Simulation summary

When a single Rh_Al defect 1.1 Å beneath the Al-terminated Al3Ta(110) surface is calculated with RPBE on rescaled rev-vdW-DF2 geometries (remark: the same calculation in rev-vdW-DF2 missed its lab check on pure metals), the energy to replace one aluminum atom with rhodium using the elemental solids as reservoirs is -0.23 eV and the segregation energy E_seg with respect to the same type of site at a depth of 4.0 Å (negative if this site is favoured) is -0.85 eV.
When Zr-doped Rh(110) (one substitutional dopant, site 4.0 Å below the surface) is calculated with BEEF-vdW on rescaled rev-vdW-DF2 geometries (remark: the same calculation in rev-vdW-DF2 missed its lab check on pure metals), the energy to replace one rhodium atom with zirconium using the elemental solids as reservoirs is -2.41 eV and the segregation energy E_seg with respect to the same type of site at a depth of 5.2 Å (negative if this site is favoured) is -0.13 eV.
When Hf-doped Mo(111) (one substitutional dopant, site 5.2 Å below the surface) is calculated with rev-vdW-DF2 (remark: this method missed its lab check on pure metals), the energy to replace one molybdenum atom with hafnium using the elemental solids as reservoirs is -0.16 eV.
When Ir-doped Ti(0001) (one substitutional dopant, site 4.5 Å below the surface) is calculated with r2SCAN+rVV10 on rescaled rev-vdW-DF2 geometries (remark: the same calculation in rev-vdW-DF2 missed its lab check on pure metals; magnetic, but relaxed without spin), the energy to replace one titanium atom with iridium using the elemental solids as reservoirs is -1.55 eV.
We ran r2SCAN+rVV10 on rescaled rev-vdW-DF2 geometries on I substituting for one Si atom 0.6 Å below the Si-terminated (10-11) surface of MoSi2 in its hexagonal form (off-site relaxation of I) (remark: the same calculation in rev-vdW-DF2 missed its lab check on pure metals) and found that its E_f(I_Si) vs. HI(g) − 0.5 H2(g) and solid Si is -0.68 eV and its segregation energy E_seg with respect to the same type of site at a depth of 4.5 Å (negative if this site is favoured) is -5.43 eV.
We ran r2SCAN+rVV10 on rescaled rev-vdW-DF2 geometries on H in place of one Co atom in the top plane of the Co/Si-terminated CoSi2(110) surface (H sits at the side of the vacancy, whose formation is included) (remark: the same calculation in rev-vdW-DF2 missed its lab check on pure metals) and found that its replacement energy of Co by H, with ½ H2(g) as the H source and ferromagnetic solid Co as the Co reservoir is 0.92 eV and its segregation energy E_seg with respect to the same type of site at a depth of 3.8 Å (negative if this site is favoured) is -1.47 eV.
When Y on Ta's site in amorphous Ta50N32O18 (mean over sites) is calculated with PBEsol on r2SCAN geometries (remark: not checked against measurements; a learned potential made the glass), the E_f of the substitutional defect relative to bulk Y and bulk Ta is -0.26 eV.
When the RuAl(110) slab with one Ir atom substituted at the Al site 2.1 Å below its Al/Ru-terminated surface is calculated with BEEF-vdW on rescaled rev-vdW-DF2 geometries (remark: the same calculation in rev-vdW-DF2 missed its lab check on pure metals), the energy to replace one aluminum atom with iridium using the elemental solids as reservoirs is 2.04 eV and the segregation energy E_seg with respect to the same type of site at a depth of 4.2 Å (negative if this site is favoured) is -0.07 eV.